Computed values

Compound & Symmetry & Theory & Remark & Formation energy [eV per atom] \\
\hline
VW$_2$N$_3$ & R32 & DFT-LDA & - & -1.19 \\
LaAuGa$_6$ & P4/mmm & DFT-LDA & doubtful: it includes the strain energy of another functional's geometry & -0.47 \\
RuCu5 & R32 & hybrid DFT (HSE06) & doubtful: it includes the strain energy of another functional's geometry & 0.25 \\
HgSiAsH & P3m1 & r²SCAN+rVV10 & - & 0.02 \\